First-principles data

We ran rev-vdW-DF2 on Ru(CH3)(CO)2 adsorbed on Ru(0001) and found that its shortest bond from adsorbate Ru to surface Ru is 2.52 Å, its shortest bond from adsorbate C to surface Ru is 2.02 Å, its shortest bond from adsorbate O to surface Ru is 2.24 Å, its longest Ru-C bond length within the adsorbate is 2.07 Å, its longest C-H bond length within the adsorbate is 1.10 Å and its longest C-O bond length within the adsorbate is 1.25 Å.